Simulation summary

copper (Cu) [Fm-3m, no. 225], cleavage along the (111) plane, cleaved between atomic layers spaced 2.06 Å apart
functional: r2SCAN
unrelaxed E_sep (opening δ = 0.15 Å): 0.114 J m⁻²
unrelaxed E_sep (opening δ = 0.3 Å): 0.377 J m⁻²
unrelaxed E_sep (opening δ = 0.45 Å): 0.700 J m⁻²
unrelaxed E_sep (opening δ = 0.6 Å): 1.033 J m⁻²
unrelaxed E_sep (opening δ = 0.8 Å): 1.444 J m⁻²
unrelaxed E_sep (opening δ = 1.05 Å): 1.876 J m⁻²

iridium (Ir) [Fm-3m, no. 225], cleavage along the (310) plane, cleaved between atomic layers spaced 0.61 Å apart
functional: r2SCAN
unrelaxed E_sep (opening δ = 1.05 Å): 3.735 J m⁻²
unrelaxed E_sep (opening δ = 1.4 Å): 4.785 J m⁻²
unrelaxed E_sep (opening δ = 1.9 Å): 5.844 J m⁻²
unrelaxed E_sep (opening δ = 2.6 Å): 6.624 J m⁻²
unrelaxed E_sep (opening δ = 3.6 Å): 7.009 J m⁻²
unrelaxed cleavage energy at full separation: 7.119 J m⁻²

tungsten carbide (WC) [P-6m2, no. 187], cleavage along the (10-10) plane, WC prototype, cleavage through the 1.68 Å interlayer gap, complementary C and W terminations
functional: r2SCAN
unrelaxed E_sep (opening δ = 0.15 Å): 0.323 J m⁻²
unrelaxed E_sep (opening δ = 0.3 Å): 1.083 J m⁻²
unrelaxed E_sep (opening δ = 0.45 Å): 2.035 J m⁻²
unrelaxed E_sep (opening δ = 0.52 Å): 2.507 J m⁻²
unrelaxed E_sep (opening δ = 0.6 Å): 3.046 J m⁻²
unrelaxed E_sep (opening δ = 0.8 Å): 4.327 J m⁻²

La2O3 [P-3m1], cleavage on the (0001) plane, A-type structure, cut between atomic planes 1.79 Å apart, with O outermost on both sides
functional: r2SCAN
unrelaxed E_sep (opening δ = 1.4 Å): 1.321 J m⁻²
unrelaxed E_sep (opening δ = 1.9 Å): 1.489 J m⁻²
unrelaxed E_sep (opening δ = 2.6 Å): 1.583 J m⁻²
unrelaxed E_sep (opening δ = 3.6 Å): 1.617 J m⁻²
unrelaxed cleavage energy at full separation: 1.623 J m⁻²

SrTiO3 [Pm-3m], cleavage on the (100) plane, cubic perovskite structure, cut between atomic planes 1.95 Å apart, with Sr and O outermost on one side and Ti and O on the other
functional: r2SCAN
remark: in r2SCAN the structure is unstable, or nearly so, even before it's strained
unrelaxed E_sep (opening δ = 1.4 Å): 2.147 J m⁻²
unrelaxed E_sep (opening δ = 1.9 Å): 2.467 J m⁻²
unrelaxed E_sep (opening δ = 2.6 Å): 2.666 J m⁻²
unrelaxed E_sep (opening δ = 3.6 Å): 2.758 J m⁻²

aluminum (Al) [Fm-3m, no. 225], brittle cleavage along a (111) sheet of Zn solutes occupying Al lattice sites, Zn coverage 3.63 atoms nm⁻² or 1 per 4 primitive 1×1 cells, no net cell charge, cleavage through a 2.30 Å interlayer gap
functional: r2SCAN
unrelaxed E_sep (opening δ = 2.2 Å): 1.646 J m⁻²
unrelaxed cleavage energy at full separation: 1.838 J m⁻²

silver (Ag) [Fm-3m, no. 225], cleavage along the (110) plane, cleaved between atomic layers spaced 1.45 Å apart
functional: r2SCAN
unrelaxed E_sep (opening δ = 0.15 Å): 0.056 J m⁻²
unrelaxed E_sep (opening δ = 0.3 Å): 0.186 J m⁻²
unrelaxed E_sep (opening δ = 0.45 Å): 0.352 J m⁻²
unrelaxed E_sep (opening δ = 0.6 Å): 0.534 J m⁻²
unrelaxed E_sep (opening δ = 0.8 Å): 0.778 J m⁻²
unrelaxed E_sep (opening δ = 1.05 Å): 1.062 J m⁻²

Mo [Im-3m], cleavage through a sheet of interstitial H in the (100) plane, 10.07 H per nm² or 1 per primitive cell of the plane, neutral cell, cut between atomic planes 1.58 Å apart
functional: r2SCAN
remark: r2SCAN probably overstates the clean faces' magnetism
unrelaxed E_sep (opening δ = 0.25 Å): 0.355 J m⁻²
unrelaxed E_sep (opening δ = 0.45 Å): 0.961 J m⁻²
unrelaxed E_sep (opening δ = 0.65 Å): 1.657 J m⁻²
unrelaxed E_sep (opening δ = 0.9 Å): 2.507 J m⁻²
unrelaxed E_sep (opening δ = 1.4 Å): 3.936 J m⁻²
unrelaxed E_sep (opening δ = 2.2 Å): 5.253 J m⁻²

antimony telluride (Sb2Te3) [R-3m, no. 166], cleavage along the (0001) plane, tetradymite structure, cut between atomic planes 2.98 Å apart, with Te outermost on both sides
functional: r2SCAN+rVV10
unrelaxed E_sep (opening δ = 0.15 Å): 0.004 J m⁻²
unrelaxed E_sep (opening δ = 0.3 Å): 0.014 J m⁻²
unrelaxed E_sep (opening δ = 0.45 Å): 0.028 J m⁻²
unrelaxed E_sep (opening δ = 0.6 Å): 0.046 J m⁻²
unrelaxed E_sep (opening δ = 0.8 Å): 0.071 J m⁻²
unrelaxed E_sep (opening δ = 0.96 Å): 0.092 J m⁻²

Co [P63/mmc], cleavage through a sheet of Si on Co sites in the (0001) plane, 4.78 Si per nm² or 1 per 4 primitive cells of the plane, neutral cell, cut between atomic planes 1.98 Å apart
functional: PBEsol
unrelaxed E_sep (opening δ = 0.25 Å): 0.411 J m⁻²
unrelaxed E_sep (opening δ = 0.45 Å): 1.046 J m⁻²
unrelaxed E_sep (opening δ = 0.51 Å): 1.254 J m⁻²
unrelaxed E_sep (opening δ = 0.65 Å): 1.734 J m⁻²
unrelaxed E_sep (opening δ = 0.9 Å): 2.518 J m⁻²
unrelaxed E_sep (opening δ = 1.4 Å): 3.631 J m⁻²

ruthenium (Ru) [P6_3/mmc, no. 194], brittle cleavage along a (0001) sheet of Be solutes occupying Ru lattice sites, Be coverage 3.95 atoms nm⁻² or 1 per 4 primitive 1×1 cells, no net cell charge, cleavage through a 2.13 Å interlayer gap
functional: r2SCAN
unrelaxed E_sep (opening δ = 2.2 Å): 4.896 J m⁻²
unrelaxed cleavage energy at full separation: 5.371 J m⁻²

silicon (Si) [Fd-3m, no. 227], brittle cleavage along a (110) sheet of Ge solutes occupying Si lattice sites, Ge coverage 1.19 atoms nm⁻² or 1 per 4 primitive 1×1 cells, no net cell charge, cleavage through a 1.92 Å interlayer gap
functional: r2SCAN
unrelaxed E_sep (opening δ = 0.25 Å): 0.239 J m⁻²
unrelaxed E_sep (opening δ = 0.45 Å): 0.649 J m⁻²
unrelaxed E_sep (opening δ = 0.65 Å): 1.138 J m⁻²
unrelaxed E_sep (opening δ = 0.72 Å): 1.316 J m⁻²
unrelaxed E_sep (opening δ = 0.9 Å): 1.770 J m⁻²
unrelaxed E_sep (opening δ = 1.4 Å): 2.868 J m⁻²

bismuth (Bi) [R-3m, no. 166], cleavage along the (0001) plane, A7 structure, cleaved between atomic layers separated by 2.53 Å
functional: r2SCAN
unrelaxed E_sep (opening δ = 1.05 Å): 0.151 J m⁻²
unrelaxed E_sep (opening δ = 1.4 Å): 0.202 J m⁻²
unrelaxed E_sep (opening δ = 1.9 Å): 0.257 J m⁻²
unrelaxed E_sep (opening δ = 2.6 Å): 0.302 J m⁻²
unrelaxed E_sep (opening δ = 3.6 Å): 0.325 J m⁻²
unrelaxed cleavage energy at full separation: 0.333 J m⁻²

gallium oxide (Ga2O3) [C2/m, no. 12], cleavage along the (001) plane, isostructural with β-Ga2O3, a > c > b, 104° between a and c, split at a 0.71 Å gap between atomic planes, exposing oxygen on each side
functional: r2SCAN
unrelaxed E_sep (opening δ = 0.15 Å): 0.155 J m⁻²
unrelaxed E_sep (opening δ = 0.3 Å): 0.525 J m⁻²
unrelaxed E_sep (opening δ = 0.45 Å): 1.003 J m⁻²
unrelaxed E_sep (opening δ = 0.54 Å): 1.308 J m⁻²
unrelaxed E_sep (opening δ = 0.6 Å): 1.511 J m⁻²
unrelaxed E_sep (opening δ = 0.8 Å): 2.160 J m⁻²

gallium phosphide (GaP) [F-43m, no. 216], cleavage along the (110) plane, both surfaces Ga–P terminated, initial interplanar distance 1.93 Å at the cleavage plane
functional: r2SCAN
unrelaxed E_sep (opening δ = 1.4 Å): 2.163 J m⁻²
unrelaxed E_sep (opening δ = 1.9 Å): 2.573 J m⁻²
unrelaxed E_sep (opening δ = 2.6 Å): 2.831 J m⁻²
unrelaxed E_sep (opening δ = 3.6 Å): 2.926 J m⁻²
unrelaxed cleavage energy at full separation: 2.952 J m⁻²

rhodium (Rh) [Fm-3m, no. 225], brittle cleavage along a (111) sheet of Ge solutes occupying Rh lattice sites, Ge coverage 4.0 atoms nm⁻² or 1 per 4 primitive 1×1 cells, no net cell charge, cleavage through a 2.19 Å interlayer gap
functional: r2SCAN
unrelaxed E_sep (opening δ = 0.25 Å): 0.404 J m⁻²
unrelaxed E_sep (opening δ = 0.45 Å): 0.997 J m⁻²
unrelaxed E_sep (opening δ = 0.65 Å): 1.602 J m⁻²
unrelaxed E_sep (opening δ = 0.9 Å): 2.259 J m⁻²
unrelaxed E_sep (opening δ = 1.4 Å): 3.160 J m⁻²
unrelaxed E_sep (opening δ = 2.2 Å): 3.800 J m⁻²